Computed values

compound & symmetry & case & theory & remark & result \\
\hline
SrSnS3 & Pnma & neutral S vacancy (next to 2 Sn), 40-atom cell & PBE & - & computed widest band gap in the vicinity of the Fermi level 0.822 eV; computed occupied-unoccupied gap 0.822 eV \\
HgK₄P₂ (112̄0) surface & R3̄m & 5.6 Å film & HSE06@PBE & - & computed energy band gap 1.11 eV \\
Hg₂Rb (100) surface & Imma & 8.0 Å film & PBEsol & - & work function φ 2.79 eV \\
ZrGeSi₄N₈ & P1 & - & PBE & - & D_calc 4.205 g cm⁻³; ⟨dNN⟩ 1.770 Å; length of lattice vector a 5.804 Å; unit cell dimension b 5.843 Å; length of lattice vector c 5.857 Å; average nearest-neighbor distance around Ge (CN = 4) 1.872 Å \\
Zn₃MgO₄ (010) surface & Amm2 & 7.9 Å film & PBE & - & surface energy γ 2.53 J m-2 \\
Mg₄H₂O₅ & P3̄m1 & - & r²SCAN+rVV10 & - & direction-averaged hole mass mh (harmonic mean) 1.114 m_e \\
ZnCd₂Te₃ (100) surface & I4̄m2 & 6.8 Å film & PBE & - & ionization potential 5.23 eV \\
Hf₃CN₂ & C2/c & - & PBE & doubtful & density of states N(E) averaged over approximately EF ± 0.4 eV 0.229 states/eV per atom \\